formula	symmetry	case	method	mean distance to the closest neighbouring atom [Å]	separation of the film's two opposite outermost atomic planes [Å]	minimum interatomic distance [Å]
rhombohedral KTlCl2	R3m, no. 160	(11-20)-oriented surface, film thickness 4.3 Å	HSE	2.929	2.464	2.905